Simulation summary

## orthorhombic Al₂GaIn₂As₅ [Imm2], (010) face, 6.2 Å slab
HISS+SOC results
electron affinity: 4.67 eV

## monoclinic strontium carbonate [P2₁/m], (010) face, 5.1 Å slab
DFT (PBEsol) results
electron affinity: 2.12 eV

## Rb5Au3O2 [Pbam], (100) surface, 14.6 Å film
AM05 results
electron affinity: 1.70 eV

## cubic SnPdS [P2₁3], (001) face, 6.1 Å slab
r2SCAN meta-GGA results
electron affinity: 4.50 eV

## orthorhombic SrRbCl₃ [Pnma], (100) face, 7.9 Å slab
r²SCAN+SOC results
electron affinity: 1.73 eV

## monoclinic Hg₂Cd₂STe₃ [Cm], (010) face, 4.5 Å slab
HISS results
electron affinity: 3.45 eV

## rhombohedral Ta₃CSe₃ [R3̄], two-dimensional crystal, 1 monolayer
HSE06+D3(BJ) results
remark: doubtful
electron affinity: 4.62 eV

## hexagonal ZnMgSSe [P6₃mc], (101̄0) face, 3.5 Å slab
HLE16 results
electron affinity: 3.38 eV

## Li2SeI6 [R-3], sheet, 3 layers
MS0 results
electron affinity: 4.46 eV

## MgCd2Se2Te [P3m1], (11-20) surface, 8.7 Å film
WC results
electron affinity: 3.91 eV

## rhombohedral ErKTe₂ [R3̄m], (112̄0) face, 4.4 Å slab
BEEF-vdW results
electron affinity: 5.05 eV

## half-Heusler CdNaAs, (110) face, 4.6 Å slab
r²SCAN+rVV10 results
electron affinity: 2.66 eV

## GaTaO4 [Pna21], (010) surface, 4.6 Å film
HSE06 hybrid DFT results
electron affinity: 4.11 eV

## monoclinic copper sulphate [P2₁/m], two-dimensional crystal, 2-layer
rVV10 results
remark: not the ground state
electron affinity: 6.96 eV

## monoclinic AgOF [C2/m], (010) face, 9.6 Å slab
r²SCAN-L results
electron affinity: 5.28 eV

## trigonal BiRhBaO₆ [P312], (112̄0) face, 10.8 Å slab
DFT-LDA results
electron affinity: 5.95 eV

## Al5P2As3 [C2], (100) surface, 4.4 Å film
HSE06 hybrid DFT results
electron affinity: 4.57 eV

## TiZnBaSe₄, thin film exposing the (100) face, approximately 12 Å thick, indexed in the ordered unit cell, with Te on the outermost Se sites
TM results
electron affinity: 4.19 eV

## orthorhombic silver indium telluride [Pna2₁], (010) face, 9.1 Å slab
DFT (PBEsol) results
electron affinity: 4.04 eV

## WMoAl2N4 [P3m1], (11-20) surface, 4.5 Å film
TASK results
electron affinity: 2.66 eV

## monoclinic BiLaO₂Se [P2₁/m], (010) face, 8.1 Å slab
TASK results
electron affinity: 0.99 eV

## calcium carbonate-IIIb, (001) face, 12.4 Å slab
DFT-LDA results
electron affinity: 1.76 eV

## NiS2 [P21/c], sheet, 4 layers
optB88-vdW results
electron affinity: 4.87 eV

## orthorhombic ordered Hg₀.₅Zn₀.₅Se [Pna2₁], (100) face, 14.3 Å slab
DFT (PBEsol) results
electron affinity: 4.77 eV

## Mg3Hf2TiN6 [C2/m], (100) surface, 6.6 Å film
DFT (PBEsol) results
electron affinity: 3.17 eV

## Na2CN2 [C2/m], (100) surface, 9.5 Å film
sX-LDA results
electron affinity: 1.91 eV

## orthorhombic PbTlBr₃ [Cmcm], (100) face, 8.7 Å slab
r2SCAN meta-GGA results
electron affinity: 3.02 eV

## trigonal barium zinc oxysulfide [P3m1], (112̄0) face, 4.0 Å slab
r2SCAN meta-GGA results
electron affinity: 1.31 eV

## rhombohedral ZnCdMg₂Te₄ [R3m], (112̄0) face, 6.7 Å slab
r2SCAN meta-GGA results
electron affinity: 3.35 eV

## cubic OsSr₂H₆ [Fm3̄m], (110) face, 5.3 Å slab
DFT (PBEsol) results
electron affinity: 1.70 eV

## tetragonal AlAgMg₂Se₄ [I4̄2m], (100) face, 14.9 Å slab
HSEsol results
electron affinity: 4.63 eV

## monoclinic CrSc₂F₈ [C2/m], (110) face, 5.1 Å slab
PBEsol+U results
electron affinity: 4.05 eV